Simulation summary

[HSE06 hybrid DFT] BaF12Mg2Pb3 (Amm2, no. 38) (remark: doubtful: the cell and its end members may not have kept one structure): mixing energy relative to Ba2MgF6 and Pb2MgF6 in the I4/mmm structure = -12.44 meV per atom